{"compound": "Pt", "space_group": "Fm-3m, No. 225", "system": "Ir_Pt at the (111) intrinsic stacking fault", "method": "r²SCAN", "remark": "not checked against measurements", "segregation energy (on the site nearest the fault plane, negative if bound) [eV]": 0.037, "segregation energy (on the lowest site near the fault, negative if bound) [eV]": -0.018}
{"compound": "NiSi(010) (clean surface, Pnma indexing, b = shortest axis)", "system": "C atom (bonded to 3 H and Pt; C-Pt 2.05 Å; one of 2 alike) of intact adsorbed Pt(MeCp)Me3, coverage 0.89 per nm²", "method": "r2SCAN ΔSCF on r2SCAN+rVV10 geometries", "remark": "its lab check passed, but had no case like this; the thin slab distorts; the surface is metastable, as it has a lower form; partly dissociated, with a bond stretched by over 18%; at best metastable, as a reacted form is lower", "core-level C 1s binding energy (from the Fermi level, calibrated to one measured line) [eV]": 283.95}
{"compound": "antipolar orthorhombic (Pbca) ZrO2 with La on 12.5% of the cation sites and Nb on 12.5% of the cation sites", "system": "stress-free, one quasi-random Zr24La4Nb4O64 cell", "method": "r2SCAN+rVV10", "volume per cation site [Å³]": 34.71}
{"compound": "low-density amorphous structure of InGaZnO4 at 5.24 grams per cubic centimetre", "system": "H atom (neighbours Zn at 1.69 Å (which has 3 O), Zn at 1.81 Å (4 O); nearest O at 2.65 and 2.85 Å) at interstitial H (charge -1; as H on metal; nearest metals Zn at 1.7 Å, Zn at 1.8 Å, In at 3.1 Å, In at 3.4 Å and Zn at 3.7 Å)", "method": "HSE06 on r2SCAN geometries", "remark": "such values missed their lab check, which had only other elements; a learned potential made the glass; the structure isn't a minimum in HSE06; usually not the lowest form at this charge; includes a lasting rearrangement of the glass", "quadrupole coupling C_Q of ²H [MHz]": 0.067, "field-gradient asymmetry η": 0.10}
{"compound": "clean Ir(111)", "system": "C atom (in CH3; bonded to 3 H, and to Ir of the surface) of the adsorbed product of the step NMe2* → NMe* + CH3* (earlier: NMe2 is adsorbed alone), coverage 0.98 per nm²", "method": "r2SCAN ΔSCF on r2SCAN+rVV10 geometries", "remark": "not checked against measurements; the product may have lower forms", "core-level C 1s binding-energy shift (relative to C bonded to 3 H and N in gaseous HNMe2, after adding the adsorbate-free surface's work function) [eV]": -3.13, "initial-state part of the C 1s shift (relative to C bonded to 3 H and N in gaseous HNMe2, after adding the adsorbate-free surface's work function) [eV]": 0.42, "final-state (screening) part of the C 1s shift (relative to C bonded to 3 H and N in gaseous HNMe2, after adding the adsorbate-free surface's work function) [eV]": -3.55}
{"compound": "amorphous In-Zn oxide (In:Zn = 1:3)", "system": "O atom (bonded to 3 In and 1 Zn; 3.09 Å from the defect) at an O vacancy holding one H (charge -1; as H on metal; the missing O was bonded to 1 In and 3 Zn; nearest metals Zn at 2.0 Å, Zn at 2.1 Å, Zn at 2.4 Å, In at 2.5 Å and Zn at 3.1 Å)", "method": "r²SCAN", "remark": "such values missed their lab check; a learned potential made the glass; it may ionize in a larger cell; metals trap two of the electrons, and in HSE06 such forms are almost never as stable as charge +1; includes a lasting rearrangement of the glass", "quadrupole coupling C_Q of ¹⁷O [MHz]": 1.26, "field-gradient asymmetry η": 0.54}
{"compound": "clean Mo(110)", "system": "reaction GaMe3 → GaMe2* + Me* (GaMe3 = trimethylgallium) at a full inhibitor layer of aniline (bound by aniline → C6H6N* + ½ H2; 2.6 per nm²), 1.54 nm² cell", "method": "rev-vdW-DF2//r2SCAN+rVV10", "remark": "not checked against measurements; its electronic state is in doubt; the inhibitors move aside, over an unknown barrier", "reaction energy (from the separated reactants to the adsorbed products) [eV]": 0.57}
{"compound": "SnMg3", "space_group": "P6_3/mmc, No. 194", "system": "r2SCAN structure", "method": "LAK + Boltzmann transport with a constant mean free path", "remark": "the same calculation in r2SCAN missed its lab check", "apparent carrier density from the size of the mean Hall coefficient at 295 K [×10²² cm⁻³]": 4.33, "Hall mobility at 295 K per nm of mean free path [cm²/(V s)]": 1.30}
{"compound": "isolated neutral Si–Lu diatomic system", "system": "lowest electronic state found, the interaction energy over the bare nuclei's repulsion", "method": "scalar-relativistic r2SCAN", "remark": "not checked against measurements", "screening function (0.6 Å apart)": 0.0323, "screening function (0.7 Å apart)": 0.0221, "screening function (0.8 Å apart)": 0.0157, "screening function (0.9 Å apart)": 0.0114, "screening function (1 Å apart)": 0.00813, "screening function (1.1 Å apart)": 0.00573}
{"compound": "SiC", "space_group": "P6_3mc, No. 186", "system": "4H polytype, in biaxial tension in (11-20), equal strains in the plane, free along its normal", "method": "RPBE", "mean in-plane true stress (at 12% biaxial strain) [GPa]": 38.6, "mean in-plane true stress (at 14% biaxial strain) [GPa]": 40.4, "mean in-plane true stress (at 16% biaxial strain) [GPa]": 41.0, "mean in-plane true stress (at 18% biaxial strain) [GPa]": 40.6, "mean in-plane true stress (at 20% biaxial strain) [GPa]": 39.0}
{"compound": "single Cu adatom on bare α-quartz SiO2(0001), closed by siloxane bridges", "method": "transition-state theory on r2SCAN+rVV10", "remark": "this method missed its lab check on barriers; the prefactor is assumed, and may be tenfold off", "rate per path of hopping in the second easiest direction (25 °C) [s⁻¹]": 1.5e+11}
{"compound": "amorphous As2Se3", "system": "reaction As-As + H2O → As-OH + H-As of one molecule with one As-As bond, at one 2.48 Å bond picked as typical, with the attacked As bonded to 2 Se and 1 As, and the leaving As to 2 Se and 1 As at angles of 87° and 88° to the bond", "method": "PBE0-D3(BJ) on r2SCAN+rVV10 geometries", "remark": "barely checked against measurements; a learned potential made the glass; other bonds change too; probably about 0.2 eV too low, to judge by coupled cluster on molecules", "transition-state energy (relative to the free gas and the empty glass) [eV]": 1.84, "activation barrier (from the molecule's lowest state beside the bond) [eV]": 2.29}
{"compound": "rutile TiO2 with 2 Sc for Ti and 1 O vacancy in 8 formula units", "system": "lowest arrangement found, (101) film clamped to the lattice of MoO2, space group P1, the ideal rutile cell's axes", "method": "PBEsol", "remark": "the same calculation in PBEsol on the r2SCAN+rVV10 structure missed its lab check", "optical permittivity along a": 5.46, "optical permittivity along b": 5.70, "optical permittivity along c": 6.38}
{"compound": "ZnCl2(100) (δ polymorph)", "system": "reaction Zn(OCH3)* + Cl* + CH3OH(g) → Zn(OCH3)2* + HCl(g) at a top Zn atom (originally bonded to 4 Cl), 1.82 nm² cell", "method": "rev-vdW-DF2//r2SCAN+rVV10", "remark": "not checked against measurements", "reaction energy of the ligand's uptake [eV]": 0.54}
{"compound": "AlRu", "space_group": "Pm-3m, No. 221", "system": "(6 -1 1) face, unreconstructed, vicinal to Al-ended (100), lowest-energy edge termination in PBEsol at midway chemical potentials, whose least coordinated atom is Al with 6 neighbours, stoichiometric", "method": "LDA on rescaled PBEsol geometries", "remark": "not checked against measurements", "surface energy (chemical potentials midway between the pure elements' limits) [J/m²]": 1.74}
{"compound": "gaseous (diethylamino)trimethylsilane (SiMe3(NEt2))", "system": "N atom (bonded to 2 C and Si), isolated molecule", "method": "PBEsol ΔSCF on r2SCAN+rVV10 geometries", "core-level N 1s binding energy (from the vacuum level, calibrated to one measured line) [eV]": 403.54, "core-level N 1s binding-energy shift (relative to N bonded to 3 H in gaseous NH3) [eV]": -1.97}